According to LDA, Mg-doped SrTiO3 perovskite (1 Mg replacing Sr per 4 f.u.) (stress-free, space group Pm, pseudocubic axes a ≤ b ≤ c, single domain at 0 K and fixed strain) (remark: the same calculation in r2SCAN+rVV10 missed its lab check; the cell is polar, so this may be a frozen ferroelectric's response; omits the quantum motion that keeps real SrTiO3 non-polar) has a lowest principal static dielectric constant of 27.1, a middle eigenvalue of ε_static of 59.3 and a static dielectric constant ε_s (largest principal component) of 95.1.
According to HISS, interstitial H near the interface between nitrided SiO2 and the polar faces of 4H-SiC (1.2 Å into the amorphous SiO2 from interface 2, the C face, (000-1), of 4H-SiC against nitrided SiO2, bonded to 1 N at charge +1, bonded to 1 O at charge -1) (remark: one site in one model; shallow levels aren't counted; the H stays a proton, with its electrons on the stack's own atoms; its depth differs with its charge) has a thermodynamically stable charge state with E_F at the 4H-SiC valence band maximum of 1 e and a lowest-formation-energy charge state at the 4H-SiC conduction band minimum of -1 e.
According to transition-state theory on r²SCAN+rVV10, the reaction triazole → C2H2N3* + H* (by N-H scission, opening one of the surface's Si-O bonds; triazole = 1,2,4-triazole) on amorphous SiO2 with a methylated surface, used as a model of SiOCH, having 2.8 Si-CH3 and 1.4 OH per square nanometer (A = 1.45 nm², P = 10 Pa) (remark: this method missed its lab check on sticking probabilities; one patch of a glass that a learned potential made; the product can fall back, so it assumes a further step that takes 1 s; the slab may have a lower form; with estimated vibrations) has a common logarithm of the net per-site reaction rate in s⁻¹ at 150 °C, competition from other reactions ignored of -20.5, a common logarithm of the net per-site reaction rate in s⁻¹ at 250 °C, competition from other reactions ignored of -19.3, a common logarithm of the net per-site reaction rate in s⁻¹ at 350 °C, competition from other reactions ignored of -18.4 and a common logarithm of the net per-site reaction rate in s⁻¹ at 450 °C, competition from other reactions ignored of -17.8.
According to harmonic transition-state theory on r²SCAN+rVV10//rev-vdW-DF2, the reaction CHCCHCHCHC* → CCHCHCHC* + CH* on Cu(111) (remark: the same calculation in rev-vdW-DF2 missed its lab check on barriers) has a base-10 logarithm of the forward reaction rate constant in s⁻¹ at 200 °C of -6.1, a base-10 logarithm of the forward reaction rate constant in s⁻¹ at 300 °C of -2.8, a base-10 logarithm of the forward reaction rate constant in s⁻¹ at 400 °C of -0.4 and a log₁₀(k_−1/s⁻¹), reverse step, per site with θ = 1 for each reacting adsorbate, T = 300 °C of 7.8.
At the r²SCAN+rVV10//rev-vdW-DF2 level, gaseous AlC6H16N in the saturated vapor over solid Al2(NiPr2)2H4 (molecular crystal, SG C2/c, 2 f.u./primitive cell) (remark: the same calculation in rev-vdW-DF2 missed its lab check on differences between like compounds; melting and decomposition are ignored; a very soft mode may overstate the entropy and pressure) shows a y_i at T_sat(1 Torr) of 9.3e-05.
At the binary-encounter-Bethe (BEB) theory on Hartree-Fock orbitals with an ωB97M-V threshold level, gaseous B(OMe) (name: methoxoboron) (remark: not checked against measurements) shows a total ionization cross section at an incident electron energy of 10 eV of 0.107 Å², a total ionization cross section at an incident electron energy of 12 eV of 0.467 Å², a total ionization cross section at an incident electron energy of 15 eV of 0.987 Å², a total ionization cross section at an incident electron energy of 20 eV of 2.06 Å², a total ionization cross section at an incident electron energy of 30 eV of 3.90 Å² and a total ionization cross section at an incident electron energy of 50 eV of 5.50 Å².
At the r²SCAN+rVV10 level, free-standing h-BN monolayer with one B vacancy and one Al adatom, at 4% biaxial tensile strain (in its adsorbed configuration) (remark: this method missed its lab check) shows a magnitude of z relative to the sheet midplane of 0.00 Å.
According to optB88-vdW//rev-vdW-DF2, the reaction cyclo[C(CH2)CCCHCH]* → CH2C(C)CHCHC* on Sc/Si-terminated ScSi(010) (axes c < a < b) (remark: not checked against measurements) has a Δ_rE for separately adsorbed species of 0.46 eV.
At the r²SCAN+rVV10//rev-vdW-DF2 level, *Al(N(CH3)2)(acac) → *Al(acac) + *N(CH3)2 over IrAl(110) (Al/Ir termination, acac = acetylacetonate) (acac: acetylacetonate) (remark: the same calculation in rev-vdW-DF2 missed its lab check) shows an activation energy from the adsorbed reactant of 1.14 eV.
According to HSE06 at r²SCAN's lattice, Zr on Hf's site next to interstitial H in monoclinic HfO2 (space group P21/c) (charge -1, C1 symmetry, local vibrational mode: the 2nd highest of 3) has a harmonic vibrational wavenumber of 1402 cm^-1.
At the r2SCAN level, a Ga atom (bonded to 4 O; 2.70 Å from the defect) at an O vacancy holding one H (charge -1; as H on metal; the missing O was bonded to 2 In and 1 Ga; nearest metals In at 1.6 Å, In at 2.0 Å, In at 2.9 Å, In at 3.5 Å and Ga at 3.5 Å) in low-density amorphous InGaZnO4 (5.24 g/cm³) (remark: not checked against measurements; a learned potential made the glass; metals trap two of the electrons, and in HSE06 such forms are almost never as stable as charge +1; without the cell's charged background, about 0.2 eV higher per unit of positive charge; with the core hole its sign may differ) shows a ΔE_B(Ga 1s, initial state) with respect to the pristine-film Ga average of -0.15 eV and an initial-state Ga 1s core-level binding energy shift relative to the same atom in the defect-free structure of -0.69 eV.
According to ωB97M-V//r²SCAN+rVV10, the reaction O-H* + MoCp2H2 → O-MoH2(C5H5)* + CpH (MoCp2H2 = bis(cyclopentadienyl)dihydridomolybdenum) at a full inhibitor layer of bis(dimethylamino)dimethylsilane (bound by SiMe2(NMe2)2 + H* → SiC4H12N* + C2H7N; 1.8 per nm²), less one molecule per cell, on amorphous Al2O3 with 7.2 OH per nm² (1.11 nm² cell) (remark: not checked against measurements; one patch of a glass that a learned potential made; the slab has a lower form) has a transition-state energy relative to the separated reactants of 1.30 eV, an activation barrier relative to the adsorbed state of 2.54 eV, a shift of the transition-state energy by the inhibitor, inhibited less uninhibited surface, each at its best site of 0.37 eV, an adsorbed-product state energy with respect to the isolated reactants of 0.54 eV and a reaction energy between isolated reactants and isolated products of 0.86 eV.
According to scalar-relativistic r²SCAN, a single gas-phase pair of neutral Ar and Cr atoms (putative electronic ground state) has an E(HOMO) at a distance of 1.8 Å of -2.89 eV, an E(HOMO) at a distance of 2 Å of -3.04 eV, an E(HOMO) at a distance of 2.2 Å of -3.22 eV, an E(HOMO) at a distance of 2.4 Å of -3.39 eV, an E(HOMO) at a distance of 2.6 Å of -3.53 eV and an E(HOMO) at a distance of 2.8 Å of -3.63 eV.
According to ωB97X-D3(BJ), gaseous AlCpCl⁻ (singlet, rearranged, anion of: chloro(cyclopentadienyl)aluminium) has a smallest Al–C separation of 2.500 Å and a distance between the aluminum and chlorine atoms of 2.331 Å.
According to PBEsol, Rh on Al's site paired with one Al vacancy in RhAl (space group Pm-3m) (remark: not checked against measurements) has an association energy (Al vacancy and Rh on Al's site, energy released on pairing) of -0.19 eV.
At the transition-state theory on optB88-vdW//r²SCAN+rVV10 level, the reaction MoCl5 → MoCl4* + Cl* at a full inhibitor layer of aniline (bound by aniline + OH* → C6H6N* + H2O; 2.7 per nm²), less one molecule per cell, on a-TiO2 with a surface OH coverage of 4.1 per nm² (A = 1.46 nm², P = 10 Pa) (remark: not checked against measurements; one patch of a glass that a learned potential made; with estimated vibrations) shows a log10(k/s⁻¹) from the adsorbed state at 400 °C of 5.0.
According to RPBE//rev-vdW-DF2, the reaction Cu(dmap)2* → Cu(dmap)* + dmap* on Al-terminated θ-CuAl2(001) precovered with 1.1 dmap per nm² (1.83 nm² cell, dmap: 1-dimethylamino-2-propoxide) (remark: the surface itself rearranges) has an activation energy from the adsorbed reactant of 0.16 eV and a transition-state energy referenced to the vapour-phase reactant of -1.56 eV.
At the r²SCAN + transition-state theory with r²SCAN vibrations level, Ti–vacancy pair on the Al sublattice in orthorhombic Al2 Ti1 (space group #65) (axes labelled so that a is shorter than b) (remark: this method missed its lab check on diffusion in compounds; uses lower magnetic states in which it wasn't relaxed) shows a log₁₀ of the defect's own diffusivity parallel to b (cm²/s, not multiplied by defect concentration) at 300 °C of -19.0.
According to r²SCAN-D4/SMD//B3LYP-D4 with no outer waters, the aqueous conversion of [HfF4(H2O)2] (octahedral, singlet) to [HfF4(H2O)4] (dodecahedral, singlet) (water gained or lost referenced to the liquid) (remark: not checked against measurements) has a Gibbs energy change under standard-state conditions at 25 °C of 24.0 kJ/mol.
At the ωB97X-D3(BJ) level, gaseous GaEtCl2⁺ (doublet, cation of: dichloro(ethyl)gallium) shows a Hirshfeld charge q(Ga) of 0.67 e, a charge on the ethyl moiety from Hirshfeld population analysis of 0.40 e, a Hirshfeld charge on each Cl atom of -0.03 e, a Hirshfeld spin population on the Ga atom of 0.15, a Hirshfeld spin population summed over the atoms of the ethyl ligand of 0.69 and a per-atom Cl Hirshfeld spin population of 0.08.
At the transition-state theory on rev-vdW-DF2//r²SCAN+rVV10 level, the reaction MoO2Cl* + H2 → MoHO2* + HCl on amorphous Ta2O5 with 4.7 OH per nm², carrying the product of O-H* + MoO2Cl2 → O-MoO2Cl* + HCl (A = 1.27 nm², P = 10 Pa) (remark: not checked against measurements; one patch of a glass that a learned potential made; the precursor's own reaction is doubtful; the reference surface relaxed to a lower form; the slab has a lower form) shows a common logarithm of the net per-site reaction rate in s⁻¹ at 150 °C, competition from other reactions ignored of -14.2, a common logarithm of the net per-site reaction rate in s⁻¹ at 250 °C, competition from other reactions ignored of -11.0, a common logarithm of the net per-site reaction rate in s⁻¹ at 350 °C, competition from other reactions ignored of -8.9 and a common logarithm of the net per-site reaction rate in s⁻¹ at 450 °C, competition from other reactions ignored of -7.4.
According to rev-vdW-DF2, CH3CH2OH/Ru(0001) has a shortest adsorbate-to-substrate O–Ru bond distance of 2.27 Å, a longest C-H bond length in the adsorbate of 1.11 Å, a length of the C–C bond in the adsorbed state of 1.51 Å, an internal C-O bond length of the adsorbate of 1.46 Å and an internal O-H bond length of the adsorbate of 0.98 Å.
According to LDA, an anatase cell of 8 TiO2 units with 2 Ga and 2 Sb occupying Ti positions (lowest-energy configuration found, relaxed to zero stress, space group P2, parent anatase axes with a ≤ b, single domain at 0 K and constant strain) (remark: the same calculation in r2SCAN+rVV10 missed its lab check) has a relative permittivity ε_r in the b direction from the D–E chord between ±1 MV/cm of 19.9, an induced polarization ΔP along b at E = 1 MV/cm of 1.67 μC/cm² and a stored energy density ∫E dP from 0 to 1 MV/cm along b of 0.84 J/cm³.
At the r²SCAN+rVV10 level, the reaction Si-N + H2S → Si-SH + H-N of one molecule with one Si-N bond in hydrogenated amorphous silicon carbonitride (a-SiCN:H, 39 at.% H, Si36N22C28H54 cell) (at one 1.81 Å bond picked as typical, with the attacked Si bonded to 1 H, 1 N and 2 C, and the leaving N to 3 Si at angles of 109° and 123° to the bond, in the product) (remark: the glass is a bond-switching model) shows a Si(attacked)–N(leaving) distance of 2.47 Å, a Si–S distance (attacked atom to the molecule's S) of 2.21 Å, a distance between the attacking molecule's sulfur and the transferring hydrogen of 3.77 Å and a distance between the leaving-group nitrogen and the transferring hydrogen of 1.02 Å.
According to scalar-relativistic Hartree-Fock, a single gas-phase pair of neutral Cr and Cs atoms (lowest electronic state found, relative to the separated-atom limit) (remark: not checked against measurements) has a pair potential V(r) at r = 0.7 Å of 662.6 eV, a pair potential V(r) at r = 0.8 Å of 421.2 eV, a pair potential V(r) at r = 0.9 Å of 277.5 eV, a pair potential V(r) at r = 1 Å of 182.7 eV, a pair potential V(r) at r = 1.1 Å of 121.3 eV and a pair potential V(r) at r = 1.2 Å of 82.98 eV.
According to ωB97X-D3(BJ), gaseous AlCl2(OH) (name: dichloro(hydroxo)aluminium) has a centre-to-ligand Al–Cl distance of 2.069 Å, a distance between the aluminum and oxygen atoms of 1.680 Å, a θ_Cl-Al-Cl of 120 deg, a smallest angle subtended at aluminum by its chlorine and oxygen neighbours of 119 deg and a widest Cl–Al–O angle of 121 deg.
According to B2GP-PLYP-D3(BJ)//ωB97X-D3(BJ), the gas-phase dissociative ionization e⁻ + c-C4F8 → c-C4F7 + F⁺ + 2 e⁻ (parent molecule: octafluorocyclobutane) (remark: this method's mean absolute error is over its lab check's limit) has a thermodynamic threshold (T = 0 K) of 22.14 eV.
According to rev-vdW-DF2 on r²SCAN+rVV10 geometries, one H2 molecule in hydrogenated amorphous silicon carbonitride (a-SiCN:H, 21 at.% H, Si46N32C26H28 cell) (bottleneck site of one cell, centred 1.46 Å from the nearest atom of the original gas-free glass, encircled by 6 Si, 3 C and 3 N ring atoms, nearest contact hydrogen to hydrogen at 1.81 Å) (remark: not checked against measurements; the glass is a bond-switching model; for the intact gas, which may also react with the glass) has a gas permeation barrier, taken as the maximum insertion energy along the easiest path through the glass with respect to the free gas of 1.52 eV and a diffusion barrier (highest point on the lowest-barrier path through the glass, relative to the lowest-energy site) of 1.62 eV.
At the rev-vdW-DF2//r²SCAN+rVV10 level, (dimethylamino)dimethyl(3,3,3-trifluoropropyl)silane adsorbed on clean (110) facet of Mo (1.12 nm² supercell) (remark: this method missed its lab check on desorption) shows an adsorption energy of the intact molecule, negative when bound of -1.21 eV.
According to rev-vdW-DF2, CH3NH/Ni(111) has a shortest adsorbate-to-substrate N–Ni bond distance of 1.92 Å, an internal C-H bond length of the adsorbate of 1.10 Å, an internal C-N bond length of the adsorbate of 1.48 Å and an internal N-H bond length of the adsorbate of 1.03 Å.
According to HISS, N on O's site in amorphous In-Ga-Zn oxide (In:Ga:Zn = 2:3:1) (at an O site originally bonded to Ga at 1.87 Å, In at 2.12 Å, In at 2.14 Å) (remark: a learned potential made the glass; not checked against measurements, and a related check on crystals missed; one site in one model) has a V_O filling energy per ½N2 (charge 0 vacant, -1 occupied, ε_F at the CBM, negative if energy is released) of 0.07 eV and a V_O filling energy per ½N2 (charge +2 vacant, -1 occupied, ε_F at the CBM, negative if energy is released) of -0.57 eV.
According to HSE06, Li at an interstitial site in cubic Sc2O3 (remark: a lower state may be missing; the carriers may be the host's own; this method missed its lab check on levels) has a PL band width W(300 K) for hole capture by the 0 state of 0.70 eV.